Simulation summary

Al2CTe (space group R3m), (11-20) surface, 10.8 Å film / PBEsol / ionization potential 4.60 eV
YN (space group P63/mmc), O substituting for N, 1 in 24 / HSE03 (remark: doubtful) / net spin moment of the cell 1 μB
NaAgH₂F₄ (space group No. 12), (0 1 0) face, slab thickness = 8.8 Å / HSEsol / calculated band gap 4.67 eV
ordered Sn₀.₅Ge₀.₅S₀.₅Se₀.₅ (space group No. 6), substitutional In on the Ge site (next to 3 S), 1/8 substitution / r2SCAN+rVV10 / lattice constant a 4.571 Å / lattice constant b 3.865 Å / lattice constant c 11.01 Å / mean distance from the doped site to its 3 nearest neighbours 2.683 Å / change in volume per atom 0.273 %
TiCoNiSi₂ (space group No. 119), (1 0 0) face, slab thickness = 7.1 Å / PBEsol / density of states within about 0.2 eV of the Fermi level 0.852 states/eV per atom
matlockite-type BaHCl, (1 0 0) face, slab thickness = 8.7 Å / PBEsol / surface energy 0.47 J/m²
HfCoNiSi2 (space group I-4m2), neutral Hf vacancy, 25-atom cell, from the pure elements / PBE / defect formation energy 3.57 eV
layered LiCoO2 (space group R-3m), neutral F interstitial, 28-atom cell / r2SCAN / largest shift of a host atom 0.490 Å
ordered Ta₀.₅Nb₀.₅P (space group No. 8), neutral P monovacancy (site 6 of 6), 36-atom supercell, referenced to the pure elements / r2SCAN / defect formation energy 4.44 eV
ordered Ta₀.₅Nb₀.₅As₀.₅P₀.₅ (space group No. 7), (0 1 0) face, slab thickness = 9.6 Å / MACE-MPA-0 (machine-learned potential) / surface energy 1.65 J/m²
TiMo (space group No. 65) / PBEsol / volume 15.4 Å³ per atom
Ca₆As₃BrCl₂ (space group No. 157) / PBEsol (remark: doubtful) / hole mass (harmonic mean over directions) 0.999 m_e